Ca2MgSe3 [Immm], (100) surface, 6.1 Å film by DFT (PBEsol) => electron affinity (EA) 3.7 eV
TiSiC2(1 1 0) slab [Pmc21, no. 26], 11.4 Å film by SCAN => electron affinity (EA) 3.4 eV
BiInSb2Se6 [Cm], sheet, 2 layers by HSE06+D3 (remark: doubtful) => electron affinity (EA) 4.6 eV
InAl4PSb4 [I-4], (100) surface, 19.2 Å film by r2SCAN meta-GGA => electron affinity (EA) 4.4 eV
Pb2Sn4S3Se3(1 1 0) slab [P2/m, no. 10], 7.2 Å film by DFT-LDA => electron affinity (EA) 4.7 eV
Cu2SnS2Se(1 1 0) slab [Cmc21, no. 36], 17.3 Å film by r2SCAN meta-GGA => electron affinity (EA) 4.9 eV
YAgS2(1 0 0) slab [C2/m, no. 12], 13.0 Å film by DFT-LDA => electron affinity (EA) 3.4 eV
Sn2PtS6 [C2/m], sheet, 1 layer by rev-vdW-DF2 => electron affinity (EA) 5.0 eV